Within PBE+D3(BJ), the (11-20) Sn2CGe surface (R3m, no. 160) (thickness t = 7.8 Å) is found to have an electron affinity of 4.05 eV.

Within DFT (LDA), a V_N (q = 0) center (site 2 of 2) in beta-germanium(IV) nitride (P63/m, no. 176) (28-atom supercell, Ge-rich conditions) is found to have a formation energy of 2.70 eV.